Calculated properties

ZrSi2 in #181 | r2SCAN meta-GGA | formation energy per atom -0.49 eV per atom [experiment: ZrSi2 (C49, Cmcm): formation enthalpy = -151 kJ/mol (298 K)]
Ga2B4N5Sb in #156 | HSE06 hybrid DFT (remark: doubtful: it includes the strain energy of another functional's geometry) | formation energy per atom 0.32 eV per atom